Calculated properties

Compound	Symmetry	System	Functional	Remark	Result
bare Ir(111) surface	-	surface Ir atom (bonded to 9 Ir, and to Cl and Mo of the adsorbate; 0.1 Å above the adsorbate-free surface's top heavy atom) beside the adsorbed product of the step MoO2Cl2 → MoOCl2* + O*, adsorbed at a surface density of 0.98 × 10¹⁴ per cm²	r2SCAN ΔSCF on r2SCAN+rVV10 geometries	its lab check passed, but had no case like this; the product may have lower forms	Ir 4f7/2 core-level binding energy relative to E_F (calibrated against one experimental peak) 60.58 eV; Ir 4f7/2 relative binding energy (substrate line set to zero) -0.23 eV; ΔBE_initial(Ir 4f7/2) vs. substrate peak -0.22 eV; final-state contribution to the Ir 4f7/2 core-level shift relative to the substrate peak -0.01 eV
polar orthorhombic (Pca21) ZrO2 with Sn on 6.25% of the cation sites	-	(001) film at +2% biaxial strain, one quasi-random Zr30Sn2O64 cell, uniform polarization reversal with the polar and spacer layers swapping roles	LDA	the same calculation in r2SCAN+rVV10 missed its lab check; real films switch at far lower fields	intrinsic switching field from the maximum slope of the energy path, forward 27.9 MV/cm; intrinsic coercive field for backward switching, from the steepest slope of the energy path 27.0 MV/cm
Al(CH₃)₂Cl* → Al(CH₃)₂* + Cl* over Al-terminated Al₃Ti(110) in the presence of 3.6 N(CH₃)₂ per nm²	-	slab cell with a surface area of 1.4 nm²	optB88-vdW//rev-vdW-DF2	the same calculation in rev-vdW-DF2 missed its lab check on clean surfaces' barriers; an adsorbed state may be short-lived; the layer rearranges into a higher form than its reference, and a lower one may exist	transition-state energy relative to the adsorbed reactant 0.36 eV
Si-H bond cleavage in Si(SiH₃)₃-H (Si cluster model) by aqueous F⁻	-	6 additional explicit water molecules, 1 M etchant, direct pathway without an adduct, not the lowest path found	PBE0-D3(BJ)/SMD//B3LYP-D4	this method missed its lab check	largest free energy barrier at 25 °C measured from the reactants or any preceding minimum 124.5 kJ mol⁻¹
germanium (100) surface in the 2×1 reconstruction with one bromine atom at each end of every dimer	-	etch step (*Ge)2(*GeBr)GeBr + HF(g) → (*Ge)2GeBrF + *GeHBr (HF breaking the Ge-Ge dimer bond), A_cell = 1.28 nm²	r2SCAN+rVV10	-	bond length d_Ge–F in the product for the bond formed in the reaction 1.75 angstrom; bond length d_Ge–H in the product for the bond formed in the reaction 1.55 angstrom
TS3 (TaO(OH)₂-OTaO(OH)₂ + H₃PO₄, Ta–O cleavage path, Ta₂O₅ cluster model, aq.)	-	no further explicit waters, etchant at 1 mol/L, a path on which the metal first binds the new group; at this point: Ta-O breaks	ωB97M-V/SMD//B3LYP-D4	-	Ta–O(leaving group) Wiberg bond index 0.08; IAO partial charge of the central Ta 2.04 e; net atomic charge of the leaving O from IAO population analysis -0.76 e
ZnF₂(110) plus one ZnF₂ unit	-	reaction Zn* + 2 F* + 2 H(Me2amd)(g) → Zn(Me2amd)2(g) + 2 HF(g) (Me2amd = N,N'-dimethylacetamidinate) at the added Zn atom (originally bonded to 5 F), 1.65 nm² slab cell	rev-vdW-DF2//r2SCAN+rVV10	r2SCAN+rVV10 missed its lab check on which materials etch	overall reaction energy, normalized per atom removed 1.84 eV
monoclinic ZrO2	P21/c	N on O's site, on the O site with 3 Zr neighbours at a mean 2.09 Å, net spin 1 μB at charge +4 and 0 μB at charge +3, in a metastable form at charge +4	HISS	it has rearranged away from the named sites; one charge is never the lowest (negative U); the spin is unsure; such values missed their lab check	emission linewidth at 0 K for electron capture by the +4 charge state 0.63 eV